Calculated properties

According to r2SCAN, NbAl3 (I4/mmm) (D022 structure, in tension along [100], other stresses relaxed) has a separation of the niobium–aluminum neighbours most extended by the load at 12.5% applied tensile strain of 3.053 Å.